DFT results

DFT-PBEsol predicts that Ba2SbAsO7 [Imma] (remark: doubtful: the cell and its end members may not have kept one structure) has an energy relative to the composition-weighted average of Ba2Sb2O7 and Ba2As2O7 in their Imma forms of -25.82 meV atom⁻¹.